First-principles data

| compound | space group | functional | result |
|---|---|---|---|
| ScVMn4 | R3m, #160 | r²SCAN | site-resolved magnetic moment (Sc) -0.22 Bohr magnetons; site-resolved magnetic moment (V) -2.50 Bohr magnetons |
| GdIrH3 | Cmcm, #63 | r²SCAN | site-resolved magnetic moment (Gd) 6.89 Bohr magnetons |